First-principles data

According to r2SCAN meta-GGA, Co2HfSi2 in I4/mmm (+2% biaxial strain in the (110) plane) has a lowest ω_opt(Γ) (< 0 if imaginary) of 124.4 cm-1.